At the DFT-PBEsol level, the (100) facet of RuCoGeSi (P2₁) (13.9 Å thin film) shows a γ_surf of 2.20 J/m².

As measured, Cs2O (R-3m) has an electron affinity of 0.6 eV (n-type). According to DFT-PBE, the (11-20) surface of Cs2O (R-3m) (10.7 Å film) has a conduction band minimum below the vacuum level of 1.56 eV.

At the DFT-PBEsol level, the (112̄0) facet of ordered Cd₀.₄Hg₀.₂Zn₀.₄S (R3m) (8.0 Å thin film) shows a conduction band minimum below the vacuum level of 4.34 eV.

At the DFT (LDA) level, Sb substituting for Bi (site 1 of 3) in Bi3V3N8 (Pm) (1 in 6) shows a theoretical occupied-unoccupied gap of 0.000 eV.

According to DFT-PBEsol, LaY2AlO6 (Cmc21) has an effective mass of electrons of 0.48 m_e.

According to DFT-r2SCAN, the (0001) facet of Mo₃InTe₃ (P6₃/m) (6.9 Å thin film) has an E_vac − EF of 4.52 eV.

According to DFT-PBEsol, the (001) facet of theta-CuGa₂ (P4/mmm) (11.5 Å thin film) has a density of states within about 0.2 eV of the Fermi energy of 0.392 states/eV per atom.

According to DFT-PBEsol, the (110) facet of CrTiHfN₃ (I4mm) (6.5 Å thin film) has a γ_surf of 1.37 J/m².

According to PET-MAD-S 1.6 (machine-learned potential), the (100) facet of TiAl₂ (Cmmm) (5.9 Å thin film) has a γ_surf of 1.90 J/m².

According to optB86b-vdW, the (010) surface of CsHClF (Ima2) (10.3 Å film) has an E_vac − E_VBM of 6.72 eV.

According to DFT-PBE, ordered Al₀.₅Ga₀.₅N (P3m1) has a theoretical Eg of 2.59 eV.

At the DFT-HSE06 level, a (110) film of indium monobismuthide (thickness ≈ 10 Å, As substituted for the outermost Bi) shows a conduction band minimum below the vacuum level of 4.45 eV.